gaseous ReO3Me, name: methyltrioxorhenium by ωB97X-D3(BJ) -> Hirshfeld partial charge on rhenium 0.86 e, Hirshfeld charge on each O atom -0.29 e, sum of Hirshfeld atomic charges over the CH3 ligand 0.01 e
gaseous ReH4, name: rhenium tetrahydride by ωB97X-D3(BJ) -> Hirshfeld partial charge on rhenium 0.33 e, Hirshfeld charge on each H atom -0.08 e, Hirshfeld spin on Re 0.97, per-atom H Hirshfeld spin population 0.01
gaseous ReO2(NMe2)⁺, doublet, cation of: (dimethylamido)dioxorhenium by ωB97X-D3(BJ) -> Hirshfeld partial charge on rhenium 0.98 e, Hirshfeld charge on each O atom -0.20 e, partial charge of the N(CH₃)₂ ligand by Hirshfeld partitioning 0.41 e, Hirshfeld spin on Re 0.96, per-atom O Hirshfeld spin population 0.03, sum of Hirshfeld atomic spin populations over the dimethylamido ligand -0.02
gaseous Re(NH2)⁻, sextet, anion of: amidorhenium by ωB97X-D3(BJ) (remark: a structure keeps a stray imaginary mode) -> Hirshfeld partial charge on rhenium -0.65 e, Hirshfeld charge on the NH2 ligand -0.35 e, Hirshfeld spin on Re 4.81, Hirshfeld spin density on the amido ligand 0.19
gaseous ReO3(NH2)⁻, doublet, anion of: amidotrioxorhenium by ωB97X-D3(BJ) -> Hirshfeld partial charge on rhenium 0.57 e, lowest Hirshfeld partial charge on any O atom -0.47 e, most positive Hirshfeld charge on a single O atom -0.45 e, Hirshfeld charge on the NH2 ligand -0.19 e, Hirshfeld spin on Re 0.60, lowest spin population on an individual oxygen atom from Hirshfeld analysis 0.02
gaseous Re(NH2)⁺, sextet, cation of: amidorhenium by ωB97X-D3(BJ) -> Hirshfeld partial charge on rhenium 0.91 e, Hirshfeld charge on the NH2 ligand 0.09 e, Hirshfeld spin on Re 4.68, Hirshfeld spin density on the amido ligand 0.32
gaseous ReO3(NH2), name: amidotrioxorhenium by ωB97X-D3(BJ) -> Hirshfeld partial charge on rhenium 0.89 e, Hirshfeld charge on each O atom -0.30 e, Hirshfeld charge on the NH2 ligand 0.01 e
gaseous ReOF2, name: difluorooxorhenium by ωB97X-D3(BJ) -> Hirshfeld partial charge on rhenium 0.61 e, Hirshfeld partial charge on oxygen -0.23 e, Hirshfeld charge on each F atom -0.19 e, Hirshfeld spin on Re 0.90, Hirshfeld spin on O -0.04, per-atom F Hirshfeld spin population 0.07
gaseous ReS2⁺, triplet, cation of: rhenium disulfide by ωB97X-D3(BJ) (remark: a ground state's spin is unsure) -> Hirshfeld partial charge on rhenium 0.71 e, Hirshfeld charge on each S atom 0.14 e, Hirshfeld spin on Re 1.85, per-atom S Hirshfeld spin population 0.08
gaseous ReO2⁻, triplet, anion of: rhenium dioxide by ωB97X-D3(BJ) -> Hirshfeld partial charge on rhenium -0.07 e, Hirshfeld charge on each O atom -0.47 e, Hirshfeld spin on Re 1.91, per-atom O Hirshfeld spin population 0.04
gaseous ReO2Me⁺, doublet, cation of: methyldioxorhenium by ωB97X-D3(BJ) -> Hirshfeld partial charge on rhenium 1.08 e, Hirshfeld charge on each O atom -0.13 e, sum of Hirshfeld atomic charges over the CH3 ligand 0.18 e, Hirshfeld spin on Re 0.86, per-atom O Hirshfeld spin population 0.06, Hirshfeld spin population ρ_s(CH₃) 0.02
gaseous Re(NMe2)⁺, sextet, cation of: (dimethylamido)rhenium by ωB97X-D3(BJ) (remark: a ground state's spin is unsure) -> Hirshfeld partial charge on rhenium 0.80 e, partial charge of the N(CH₃)₂ ligand by Hirshfeld partitioning 0.20 e, Hirshfeld spin on Re 4.56, sum of Hirshfeld atomic spin populations over the dimethylamido ligand 0.44
gaseous ReMe, name: methylrhenium by ωB97X-D3(BJ) -> Hirshfeld partial charge on rhenium 0.10 e, sum of Hirshfeld atomic charges over the CH3 ligand -0.10 e, Hirshfeld spin on Re 3.90, Hirshfeld spin population ρ_s(CH₃) 0.10
gaseous ReO2H⁺, doublet, cation of: hydridodioxorhenium by ωB97X-D3(BJ) -> Hirshfeld partial charge on rhenium 1.15 e, Hirshfeld charge on each O atom -0.10 e, Hirshfeld partial charge on hydrogen 0.05 e, Hirshfeld spin on Re 0.82, per-atom O Hirshfeld spin population 0.09, Hirshfeld spin on H 0.01
gaseous ReBr5⁻, quartet, anion of: rhenium pentabromide by ωB97X-D3(BJ) -> Hirshfeld partial charge on rhenium 0.27 e, lowest Hirshfeld partial charge on any Br atom -0.28 e, most positive Hirshfeld charge on a single Br atom -0.16 e, Hirshfeld spin on Re 2.29, lowest spin population on an individual bromine atom from Hirshfeld analysis 0.14, highest Br Hirshfeld spin population 0.16
gaseous ReO(NMe2)⁻, doublet, anion of: (dimethylamido)oxorhenium by ωB97X-D3(BJ) -> Hirshfeld partial charge on rhenium -0.23 e, Hirshfeld partial charge on oxygen -0.45 e, partial charge of the N(CH₃)₂ ligand by Hirshfeld partitioning -0.33 e, Hirshfeld spin on Re 1.01, Hirshfeld spin on O -0.02, sum of Hirshfeld atomic spin populations over the dimethylamido ligand 0.01